Crystal; Case; Theory; Remark; Ea(from adsorbed state, 250 °C) in the Arrhenius rate law [eV]; log10(ν / s⁻¹) of the reaction out of the adsorbed state at 250 °C; log10[k(250 °C)/s⁻¹] for the adsorbed precursor state reacting; log10 kr (reverse reaction, kr in s⁻¹) at 250 °C; log10 of the fraction of impinging molecules that react at 250 °C
α-cristobalite SiO2(101) with 4.9 NH2 per nm²; reaction N-H* + HfCl4 → N-HfCl3* + HCl, 1.63 nm² cell, gas at 10 Pa; transition-state theory on r²SCAN+rVV10; "this method missed its lab check on sticking probabilities; the slab has a lower form; the surface is metastable, as it has a lower form"; 1.05; 11.6; 1.5; 11.9; -0.7